Measurements on In2S3 (I41/amd) find a formation enthalpy of -85 kcal/mol (298 K). Within PET-OMat-S+D3(BJ) (machine-learned potential), indium sulfide (I41md, tetragonal) is found to have a formation energy from the elements of -0.58 eV atom⁻¹.
LaZn2GaAl (Imm2, orthorhombic) was studied in PBEsol, where its formation energy from the elements equals -0.49 eV atom⁻¹.
Within DSH+SOC, Tl2PdCl3Br (Amm2, orthorhombic) (under uniaxial strain of -0.8% in the [001] direction) is found to have a calculated smallest valence-to-conduction band gap at the same k-point of 3.881 eV.
Within Hartree-Fock, ScGaAl2N4 (P3m1) is found to have a calculated band-gap energy of 11.32 eV.
Within r²SCAN, LiSnBi (R-3m, rhombohedral) is found to have a formation energy from the elements of -0.20 eV atom⁻¹.
epsilon-Ti2N (P42/mnm) (+0.75% uniaxial strain along [110]) was studied in r²SCAN, where its mean strain normal to the load axis equals -0.138 %.
AgGaSe2O8 (C2/m, monoclinic) was studied in DD-PBE0, where its calculated smallest valence-to-conduction band gap at the same k-point equals 4.593 eV.
GeIBr2 (C2/m) (at 2 GPa) was studied in HSE06+D3, where its lattice parameter along the a axis equals 6.740 angstrom, its b equals 11.21 angstrom, its c-axis lattice parameter equals 7.588 angstrom, its D_calc equals 4.435 g cm⁻³, its mean nearest-neighbor separation equals 2.333 angstrom and its minimum first-shell coordination distance d_min of I equals 2.475 angstrom.